Simulation summary

[GGA-PBE] AlBP₂ (P-4m2, no. 115): formation energy = -0.27 eV per atom
[GGA-PBEsol] ordered Cd₀.₂₅Zn₀.₇₅S (Pm, no. 6): density = 4.421 g/cm³, mean distance to the nearest neighbour = 2.340 Å, lattice constant a = 6.342 Å, lattice constant b = 3.851 Å, lattice constant c = 6.717 Å, β of the conventional cell = 90.10 °